First-principles data

Q: What does r2SCAN meta-GGA give for an O atom (bonded to 1 In, 1 Ga and 1 Zn; 3.60 Å from the defect) at an O vacancy (charge +2; the missing O was bonded to 1 In, 1 Ga and 1 Zn; nearest metals Ga at 2.1 Å, Zn at 2.1 Å, In at 2.5 Å, Ga at 3.0 Å and Zn at 3.4 Å) in InGaZnO4 (amorphous) (remark: such values missed their lab check; a learned potential made the glass)?
A: The C_Q (e²qQ/h) of ¹⁷O is 5.53 MHz and the asymmetry ηQ of the quadrupole coupling tensor is 0.59.

Q: What does HSE06 on r2SCAN geometries give for an O atom (bonded to 2 Ga and 1 Zn; to 3 Ga and 1 Zn without the defect; 2.62 Å from the defect) at interstitial H (charge -1; as H on metal; nearest metals Ga at 1.6 Å, Ga at 2.5 Å, Ga at 2.8 Å, Ga at 3.0 Å and Ga at 3.3 Å) in amorphous ternary oxide containing gallium and zinc in a mole ratio of 5 to 1 (remark: such values missed their lab check; a learned potential made the glass; usually not the lowest form at this charge)?
A: The C_Q (e²qQ/h) of ¹⁷O is 5.14 MHz.

Task: estimate the r2SCAN meta-GGA result for an O atom (bonded to 3 Ga; to 3 Ga and 1 Zn without the defect; 3.94 Å from the defect) at interstitial H (charge -1; as H on metal; nearest metals Zn at 1.9 Å, In at 1.9 Å, Ga at 2.6 Å, In at 2.8 Å and Zn at 2.8 Å) in amorphous oxide with a metal composition of In:Ga:Zn = 1:3:2 (remark: such values missed their lab check; a learned potential made the glass; usually not the lowest form at this charge; includes a lasting rearrangement of the glass).
Answer: C_Q (e²qQ/h) of ¹⁷O 4.86 MHz and asymmetry ηQ of the quadrupole coupling tensor 0.40

Task: estimate the r2SCAN meta-GGA result for an O atom (bonded to 4 In; 3.03 Å from the defect) at interstitial H (charge -1; as a hydroxyl; nearest metals Zn at 2.3 Å, Ga at 2.4 Å, In at 2.6 Å, In at 2.6 Å and In at 2.9 Å) in amorphous oxide with a metal composition of In:Ga:Zn = 10:1:1 (remark: such values missed their lab check; a learned potential made the glass; it may ionize in a larger cell; metals trap two of the electrons, and in HSE06 such forms are almost never as stable as charge +1; includes a lasting rearrangement of the glass).
Answer: C_Q (e²qQ/h) of ¹⁷O 2.00 MHz and asymmetry ηQ of the quadrupole coupling tensor 0.89

Q: What does r2SCAN meta-GGA give for an O atom (bonded to 2 In and 1 Ga; 2.73 Å from the defect) at an O vacancy holding one H (charge -1; as H on metal; the missing O was bonded to 2 In and 2 Ga; nearest metals Ga at 2.0 Å, In at 2.2 Å, In at 2.4 Å, Ga at 2.5 Å and Ga at 3.3 Å) in amorphous ternary oxide containing indium and gallium in a mole ratio of 3 to 1 (remark: such values missed their lab check; a learned potential made the glass; it may ionize in a larger cell; metals trap two of the electrons, and in HSE06 such forms are almost never as stable as charge +1; includes a lasting rearrangement of the glass)?
A: The C_Q (e²qQ/h) of ¹⁷O is 4.82 MHz and the asymmetry ηQ of the quadrupole coupling tensor is 0.44.

Task: estimate the r2SCAN meta-GGA result for an O atom (bonded to 3 Ga; 2.23 Å from the defect) at an O vacancy holding one H (charge +1; as H on metal; the missing O was bonded to 3 Ga; nearest metals Ga at 2.0 Å, Ga at 2.2 Å, Ga at 2.7 Å, Ga at 3.0 Å and Ga at 3.3 Å) in amorphous ternary oxide containing indium and gallium in a mole ratio of 1 to 5 (remark: such values missed their lab check; a learned potential made the glass; includes a lasting rearrangement of the glass).
Answer: C_Q (e²qQ/h) of ¹⁷O 5.73 MHz and asymmetry ηQ of the quadrupole coupling tensor 0.66

Q: What does r2SCAN meta-GGA give for an O atom (bonded to 3 Ga and 1 Zn; 2.92 Å from the defect) at an O vacancy (charge 0; the missing O was bonded to 1 In and 2 Ga; nearest metals Ga at 1.3 Å, Ga at 1.7 Å, In at 2.5 Å, Ga at 3.1 Å and Ga at 3.4 Å) in amorphous oxide with a metal composition of In:Ga:Zn = 1:4:1 (remark: such values missed their lab check; a learned potential made the glass)?
A: The C_Q (e²qQ/h) of ¹⁷O is 2.59 MHz and the asymmetry ηQ of the quadrupole coupling tensor is 0.80.

Task: estimate the r2SCAN meta-GGA result for an O atom (bonded to 3 In at 2.03 to 2.12 Å) in amorphous oxide with a metal composition of In:Ga:Zn = 2:3:1 (defect-free, melt-quenched sample 2) (remark: such values missed their lab check; a learned potential made the glass).
Answer: C_Q (e²qQ/h) of ¹⁷O 4.99 MHz and asymmetry ηQ of the quadrupole coupling tensor 0.59